Calculated properties

| crystal | case | method | remark | result |
|---|---|---|---|---|
| SnS₂ monolayer on a polar single-layer CuBiP₂S₆ substrate | SnS₂ on the polar layer's Cu-bearing face, √3×√3 on 1×1 cells twisted by 30°, polar layer strained to fit with its dipole pointing at the interface | rev-vdW-DF2 | not checked against measurements | conduction band offset of SnS₂ relative to the polar layer -1.322 eV; ECB of SnS₂ on the vacuum scale (zero in the vacuum beneath the polar layer) -5.662 eV |
| single-layer PtSe₂ stacked on polar single-layer In₂Te₃ with the α-In₂Se₃ structure | cells: 2×2 on √3×√3, twist: 30°, polar layer: strained to match, dipole away from PtSe₂, sixfold side at the interface | rev-vdW-DF2 with spin-orbit coupling | not checked against measurements | conduction band offset of PtSe₂ relative to the polar layer 0.544 eV; ECB of PtSe₂ on the vacuum scale (zero in the vacuum beneath the polar layer) -3.632 eV |